Calculated properties

Within ωB97M-V//ωB97X-D3(BJ), the gas-phase dissociation GeF(hmds)⁺ → Ge(hmds) + F⁺ (hmds: bis(trimethylsilyl)amido) (remark: not checked against measurements) is found to have a D(0 K) of 14.61 eV.
the gas-phase dissociation SbH2(NEt2)⁺ → SbH2⁺ + NEt2 was studied in ωB97M-V//ωB97X-D3(BJ) (remark: not checked against measurements; the ion is at best metastable), where its D(0 K) equals 3.21 eV.
the gas-phase dissociation AsMe2(NEt2)⁺ → AsMe(NEt2) + CH3⁺ was studied in ωB97M-V//ωB97X-D3(BJ) (remark: not checked against measurements), where its D(0 K) equals 5.16 eV.
the gas-phase dissociation Hf(OMe)3(OSiMe3)⁺ → Hf(OMe)2(OSiMe3) + OCH3⁺ (rearranged) was studied in ωB97M-V//ωB97X-D3(BJ) (remark: not checked against measurements), where its D(0 K) equals 3.49 eV.
the gas-phase dissociation NbO(OH)(OiPr)2⁺ → NbO(OH)(OiPr)⁺ + OiPr was studied in ωB97M-V//ωB97X-D3(BJ) (remark: not checked against measurements), where its D(0 K) equals 2.61 eV.
the gas-phase dissociation WCl5(thf)⁻ → WCl5⁻ + THF (thf: tetrahydrofuran) was studied in ωB97M-V//ωB97X-D3(BJ) (remark: not checked against measurements; far from the other functionals), where its D(0 K) equals 0.81 eV.